DFT results

SevenNet-l3i5 (machine-learned potential) predicts that Co6GeSi5 [Pmm2] has a ΔHf of -0.4 eV atom⁻¹.